First-principles data

* BaRuO4 (barium ruthenium oxide) (I4_1/a): MS1 (remark: not the ground state) net magnetization 0.3 Bohr magnetons per atom
* Cu4Al intermetallic (R-3m), +3.6% [0001]/[11-20] shear strain: GGA-PBEsol average distance from each atom to its closest neighbor 2.493 angstrom, minimum first-shell distance around Cu 2.477 angstrom, longest Cu–X distance (X = first-shell neighbor) 2.613 angstrom
* MgZrZn intermetallic (P4/nmm): GGA-PBEsol wavenumber of the lowest-lying optical phonon at the Brillouin zone centre (negative if imaginary) 70.22 cm-1
* InB3NP3 (Pm), at 12 GPa: GGA-PBEsol N(E) within ~0.2 eV of E_F 0.242 states/eV per atom
* NpGa3 intermetallic (P4/mmm): GGA-PBEsol (remark: not the ground state) V/N 18 Å³/atom
* C10H14N4O3 (P-1): HSE06+D3(BJ) theoretical min. direct gap 3.767 eV
* Rh2CoGe (I4/mmm): DFT-LDA wavenumber of the lowest-lying optical phonon at the Brillouin zone centre (negative if imaginary) 107.5 cm-1
* VMnGaC (vanadium manganese gallium carbide) (P-3m1): GGA-PBEsol V/N 11 Å³/atom
* CsBrCl2 (cesium dichlorobromide) (P6_3/mmc), +2% equibiaxial strain in (0001): r²SCAN theoretical band gap E_g 2.9 eV
* Fe2Co3PtNi2 intermetallic (Cmmm): DFT-LDA incompressibility 254 GPa
* NpSi2 (neptunium disilicide) (C2/c): r²SCAN theoretical band gap E_g 0.0 eV
* TiCoIrAg intermetallic (P4_222): r²SCAN (remark: doubtful) N(E) within ~0.4 eV of E_F 0.644 states/eV per atom, spin polarization near E_F -38.71 %, maximum spin magnetic moment on a single atom 1.674 μB
* Ba2Ir3O8 (barium iridium oxide) (C2/m), -1.2% equibiaxial strain in (001): r²SCAN a-axis lattice constant 11.79 angstrom, unit-cell parameter b 6.394 angstrom, c 5.514 angstrom, ρ_calc 8.328 g/cm³, average distance from each atom to its closest neighbor 2.088 angstrom, minimum first-shell distance around Ir 1.990 angstrom
* Zr2HgAl intermetallic (P4/mmm): rSCAN theoretical band gap E_g 0.0 eV
* BaRu2SiP (I4mm): HSE formation energy per atom -0.9 eV atom⁻¹
* 1T-tin diselenide: HSE photon energy at which the absorption coefficient reaches 10 μm⁻¹ 2.136 eV, R(589 nm) 38.10 %, refractive index at 589 nm 4.186, extinction coefficient k at 589 nm 0.398, refractive index at 193 nm 2.044, extinction coefficient k at 193 nm 3.058; vs lab value: refractive index 2.88 (along c)
* CuAg2Se (copper silver selenide) (C2/m): GGA-PBEsol formation energy per atom 0.0 eV atom⁻¹
* HgI2 (R-3m): evGW@r²SCAN theoretical min. direct gap 2.356 eV; vs lab value: HgI2 (P42/nmc): band gap 2.13 eV (300 K)
* MgSn4Se5 (magnesium tin selenide) (R-3m): rMS-RPBEl (remark: doubtful: it includes the strain energy of another functional's geometry) formation energy per atom -0.5 eV atom⁻¹
* MoNi9As2 (molybdenum nickel arsenide) (P4/mmm), ε_biax = +3.6% in the (110) plane, all other strains zero: r²SCAN N(E) within ~0.4 eV of E_F 1.047 states/eV per atom, E_strained − E_unstrained 36.59 meV atom⁻¹, avg. in-plane stress (+ = tension) 13.25 GPa
* InGa3AsSb3 (Amm2): BEEF-vdW V/N 31 Å³/atom
* Kr (krypton) (P6_3/mmc): TASK electron band mass 0.54 m_0; vs lab value: Kr (solid, Fm-3m): electron mass 0.5 m_e (from Wannier series of methyl iodide impurity, impurity absorption spectra)
* TiWPt2Si2 (P21/m): GGA-PBEsol R(589 nm) 51.36 %, refractive index at 589 nm 3.654, extinction coefficient k at 589 nm 2.897, refractive index at 193 nm 2.098, extinction coefficient k at 193 nm 2.307
* TaNiSi3 (tantalum nickel silicide) (Cmmm), lattice parameters set to HfNiSi3 values: r²SCAN N(E) within ~0.2 eV of E_F 0.461 states/eV per atom